First-principles data

1. tetragonal barium yttrium tantalate: HSE06 with spin-orbit coupling difference between the direct and fundamental band gaps (HSE06+SOC) 0.00 eV, E_g(HSE06) − E_g(HSE06+SOC) 0.06 eV
2. SrSb in P63/mmc, #194: r2SCAN, for the best-conducting or the mean polarisation (remark: above a zero of ε1 at 3.30 eV that is too damped to count) lowest plasmon energy for the electric field along the most conductive direction or averaged over directions 11.57 eV
3. KTe2O6 in C2/m, #12: r²SCAN enthalpy of formation -1.26 eV atom⁻¹
4. elpasolite caesium silver bismuth chloride: r2SCAN+rVV10 min. optical phonon freq. 9 cm⁻¹, highest vibrational frequency 286 cm⁻¹
5. Sr2YCu3O7 in Pmmm, #47: r²SCAN site magnetic moment (max.) 0.38 Bohr magnetons, saturation magnetic polarisation J_s 0.00 T, spin polarization ratio at the Fermi energy (absolute value) 0.0 %, E(lowest non-FM order) − E(FM) -19 meV per magnetic atom
6. WI2F6 in Fmm2, #42: r2SCAN, from the optical spectrum plasma frequency of the conduction electrons 3.57 eV
7. CaNi2P2 in I4/mmm: r²SCAN bulk resistivity at room temperature 14.1 μΩ·cm
8. HgIF in R3m, #160: r2SCAN+rVV10 net magnetization 0.00 μ_B/atom